Within DFT-PBEsol, Mg segregated to the (21$\bar{3}$1) twin boundary of hcp Ru (one solute atom per 0.93 nm²) (remark: the same calculation in r2SCAN missed its lab check) is found to have a segregation energy from a substitutional site in bulk Ru (negative if bound) (most stable site) of -0.87 eV.